Calculated properties

Task: estimate the r2SCAN on r2SCAN+rVV10 geometries result for reacted InCl3 (split into ClIn (on Ru) and 2 × Cl (on Ru)) on bare Ru(0001) (coverage 0.99 per nm²) (remark: other products may be lower).
Answer: work function with the adsorbate 5.47 eV

Task: estimate the r2SCAN on r2SCAN+rVV10 geometries result for intact adsorbed H2 on clean C54 TiSi<sub>2</sub>(001) surface (adsorbed at an areal density of 0.64/nm²) (remark: the thin slab distorts; the surface is metastable, as it has a lower form).
Answer: work function with the adsorbate 3.69 eV

Q: What does r2SCAN on r2SCAN+rVV10 geometries give for intact adsorbed AlMe3 on p(2×1)-O/Mo(110) (0.5 ML, threefold hollow) (adsorbed at an areal density of 0.89/nm²) (remark: at best metastable, as a reacted form is lower)?
A: The work function with the adsorbate is 4.94 eV.

Q: What does r2SCAN on r2SCAN+rVV10 geometries give for intact adsorbed SiMe3(OMe) on bare NiAl(110) (coverage 1.08 per nm²)?
A: The work function with the adsorbate is 3.47 eV.

Q: What does r2SCAN on r2SCAN+rVV10 geometries give for intact adsorbed CO2 on Si-terminated bare CoSi<sub>2</sub>(111) surface (outermost trilayer Si-Co-Si) (adsorbed at an areal density of 0.91/nm²)?
A: The work function with the adsorbate is 5.39 eV.

Q: What does r2SCAN on r2SCAN+rVV10 geometries give for intact adsorbed GaEt3 on bare TiN (100) substrate (adsorbed at an areal density of 0.86/nm²)?
A: The work function with the adsorbate is 2.88 eV.

Task: estimate the r2SCAN on r2SCAN+rVV10 geometries result for reacted PH3 (split into HP (on Ru) and 2 × H (on Ru)) on bare RuAl (110) substrate (adsorbed at an areal density of 1.00/nm²) (remark: other products may be lower).
Answer: work function with the adsorbate 4.51 eV

Task: estimate the r2SCAN on r2SCAN+rVV10 geometries result for reacted H2 (split into 2 × H (on Rh)) on clean Rh(111) (adsorbed at an areal density of 1.01/nm²) (remark: other products may be lower).
Answer: work function with the adsorbate 5.18 eV

Task: estimate the r2SCAN on r2SCAN+rVV10 geometries result for the adsorbed product of the step SiH2Cl2 → SiH2Cl* + Cl* on bare Cu(111) (coverage 1.14 per nm²) (remark: the product may have lower forms).
Answer: work function with the adsorbate 4.94 eV

Q: What does r2SCAN on r2SCAN+rVV10 geometries give for reacted MeOH (split into CH3O (on Ta) and H (on Ta)) on clean Ta(110) (adsorbed at an areal density of 0.81/nm²) (remark: other products may be lower)?
A: The work function with the adsorbate is 4.38 eV.

Q: What does r2SCAN on r2SCAN+rVV10 geometries give for intact adsorbed SiMe3(NMe2) on pristine NiSi(010) in the Pnma setting with b as the smallest lattice parameter (adsorbed at an areal density of 0.89/nm²) (remark: the thin slab distorts; the surface is metastable, as it has a lower form)?
A: The work function with the adsorbate is 3.25 eV.

Q: What does r2SCAN on r2SCAN+rVV10 geometries give for reacted O2 (split into 2 × O (on W)) on clean W(110) (adsorbed at an areal density of 0.88/nm²) (remark: other products may be lower)?
A: The work function with the adsorbate is 4.94 eV.

Task: estimate the r2SCAN on r2SCAN+rVV10 geometries result for intact adsorbed iPrOH on bare Ir(111) (coverage 0.98 per nm²).
Answer: work function with the adsorbate 4.50 eV

Q: What does r2SCAN on r2SCAN+rVV10 geometries give for intact adsorbed ZrCl4 on clean Al(111) (adsorbed at an areal density of 0.91/nm²)?
A: The work function with the adsorbate is 4.98 eV.

Q: What does r2SCAN on r2SCAN+rVV10 geometries give for the adsorbed product of the step Ru(dmbd)(CO)3 → Ru(dmbd)(CO)2* + CO* (dmbd = 2,3-dimethylbutadiene) on bare Pt(111) (coverage 0.94 per nm²) (remark: the program warned about the relaxation's electronic state; the product may have lower forms)?
A: The work function with the adsorbate is 4.83 eV.

Q: What does r2SCAN on r2SCAN+rVV10 geometries give for reacted SF6 (split into F2S (on Ta) and 4 × F (on Ta)) on distorted cubic TaN(100) without adsorbates (adsorbed at an areal density of 0.65/nm²) (remark: the thin slab distorts; the surface is metastable, as it has a lower form; other products may be lower)?
A: The work function with the adsorbate is 4.31 eV.